{"formula": "TiMo4S8Se2", "case": "freestanding sheet", "xc": "HSE06", "remark": "doubtful", "valence band maximum below the vacuum level [eV]": 5.96}
{"formula": "Sr2CaCu3O6", "sg": "C2/m", "xc": "rev-vdW-DF2", "remark": "doubtful: it includes the strain energy of another functional's geometry", "ΔH_mix relative to SrCuO2 (P4/mmm) and CaCuO2 (P4/mmm) [meV atom⁻¹]": 8.517}
{"formula": "BeZn2CdSeTe3", "sg": "Cm", "xc": "PBEsol", "conduction-band effective mass [m₀]": 0.14}
{"formula": "(100)-oriented LaAgCuGe2 surface", "sg": "I-4m2, #119", "case": "4.3 Å thin film", "xc": "vdW-DF3-opt2", "remark": "doubtful: it includes the strain energy of another functional's geometry", "surface energy σ [J/m2]": 1.27}
{"formula": "Ga6N3P2As", "sg": "C222, #21", "case": "Si-for-P substitution (Si_P), 1 out of 4", "xc": "r²SCAN", "substitution energy [eV]": 2.36}
{"formula": "(010)-oriented PtAg surface", "sg": "Pmmn, #59", "case": "9.4 Å thin film", "xc": "rMS-RPBEl", "remark": "doubtful: it includes the strain energy of another functional's geometry", "surface energy σ [J/m2]": 1.00}
{"formula": "(100)-oriented Ag2Al2SSe3 surface", "sg": "C2, #5", "case": "16.3 Å thin film", "xc": "PBEsol", "valence band maximum below the vacuum level [eV]": 6.23}
{"formula": "TiCo6Sn6", "sg": "P6/mmm, #191", "xc": "SevenNet-0 (machine-learned potential)", "lowest zone-centre optic mode frequency (negative when imaginary) [cm⁻¹]": -60.55}
{"formula": "Ra2MgSb2", "sg": "Ibam", "case": "neutral Sb vacancy, 30-atom cell, from the pure elements", "xc": "PET-MAD-S 1.6 (machine-learned potential)", "formation enthalpy [eV]": 3.42}
{"formula": "PdNiAu6", "sg": "I4/mmm, #139", "xc": "r²SCAN", "N(E) within ~0.2 eV of E_F [states/eV per atom]": 0.448, "Hill-averaged shear modulus G_H [GPa]": 22.83, "Young's modulus (Voigt–Reuss–Hill average) [GPa]": 65.42, "stiffness matrix element C11 [GPa]": 191.0, "stiffness matrix element C12 [GPa]": 132.2, "stiffness matrix element C13 [GPa]": 159.6}
{"formula": "Sn2PtS4Se2", "case": "neutral S vacancy (V_S) (site 2 of 4) in a sheet, supercell of 27 atoms", "xc": "HSE06", "thickness between the outermost atoms [Å]": 3.384, "average outward relaxation of the first-neighbor shell around the defect [Å]": 0.112, "maximum change in position of a host atom [Å]": 0.544}
{"formula": "chalcopyrite-type zinc tin antimonide", "case": "Ta-for-Zn substitution (Ta_Zn), 1 out of 8", "xc": "HSEsol", "remark": "doubtful", "cell spin magnetic moment [Bohr magnetons]": 1}
{"formula": "RuSe2", "sg": "C2/m", "case": "sheet, 1 layer", "xc": "HSE06+BSE", "binding energy of the lowest zero-momentum exciton [eV]": 0.615, "energy of the lowest optically active exciton [eV]": 1.331}
{"formula": "Sc4AsSe4", "sg": "I4/m", "xc": "BEEF-vdW", "atomic volume [Å³/atom]": 22.9}
{"formula": "ilmenite-type ZnSnO3", "sg": "R-3", "case": "(0001) surface, 4.7 Å film", "xc": "LDA", "remark": "doubtful: it includes the strain energy of another functional's geometry", "surface energy σ [J/m2]": 0.59}
{"formula": "Ti2CoIn", "sg": "C2/m", "case": "(100) surface, 6.2 Å film", "xc": "PBEsol", "surface energy σ [J/m2]": 1.83}